Simulation summary

| Formula | Symmetry | Method | Result |
|---|---|---|---|
| H-LaBO₃ | - | DFT-r2SCAN | calculated energy gap 4.74 eV |
| Bi₈B₂₇O₃₆F₉ | P1 | r2SCAN+rVV10 | mean atomic volume 13.4 Å³ per atom |